Simulation summary

the La3 Ru1 (0 1 0) surface in #62 was studied in DFT-r2SCAN, where its surface energy equals 0.69 J m-2.